Q: What does r2SCAN+U give for MnCO3 (R3)?
A: The maximum on-site magnetic moment is 4.32 Bohr magnetons, the magnetization is 0.00 T and the energy advantage of parallel spin alignment over the best alternative arrangement is -11 meV per magnetic atom.
When MnCO3 (calcite, R-3c) is measured, the ordered moment is 5 μB (for Mn).